[r2SCAN] orthorhombic TiV2C2 (titanium vanadium carbide) (No. 71): average volume per atom = 11.1 Å3/atom